First-principles data

Si0.5Ge0.5(100) with all dimers as OH–Si–Ge–H, alternating in orientation along the row, surface Si atom (bonded to O, Si and Ge, and to C of the adsorbate; 1.4 Å below the adsorbate-free surface's top heavy atom) beside reacted InMe3 (split into C2H6In (on Ge and O) and CH3 (on Si)), coverage 0.82 per nm² / r2SCAN on r2SCAN+rVV10 geometries (remark: one random arrangement of the alloy; other products may be lower) / Bader charge of Si (ground state): 1.75 e / Bader charge of Si (with the core hole, counting its charge): 0.76 e
a free-standing (001) film of 3 cation layers cut from monoclinic (P21/c) HfO2, bare / one-shot HSE06 on r2SCAN+rVV10 orbitals and geometries (remark: this method missed its lab check; it may have no barrier to the lower form; only metastable; the k-mesh can miss a band edge) / ionisation energy (from the bulk band edge, face with the higher vacuum level): 8.59 eV / ionisation energy (from the bulk band edge, face with the lower vacuum level): 8.36 eV
a-SiO2 (1 OH per 6 Si, Si36O75H6 supercell), reaction Si-OH + H2O → Si-OH + H2O of one molecule with one Si-OH bond, at one 1.62 Å bond picked for a low transition state, with the attacked Si bonded to 4 O, and the leaving O to 1 H and 1 Si at an angle of 114° to the bond / r2SCAN+rVV10 (remark: the glass is a bond-switching model; the highest of 2 saddles) / zero-point correction to the transition-state energy (relative to the free gas and the empty glass): 0.02 eV
zinc blende gallium arsenide (#216), phosphorus on the gallium site, charge +2, no free-carrier scattering, 1e20 defects/cm³ / r2SCAN + T-matrix and Boltzmann transport (remark: this method missed its lab check on dopants that give free carriers) / mean phonon-defect scattering rate from the mass change alone (0.5 THz): 0.0033 ns⁻¹ / mean phonon-defect scattering rate from the mass change alone (1 THz): 0.061 ns⁻¹ / mean phonon-defect scattering rate from the mass change alone (1.5 THz): 0.41 ns⁻¹ / mean phonon-defect scattering rate from the mass change alone (2 THz): 2.6 ns⁻¹ / mean phonon-defect scattering rate from the mass change alone (3 THz): 18 ns⁻¹ / mean phonon-defect scattering rate from the mass change alone (4 THz): 3.4 ns⁻¹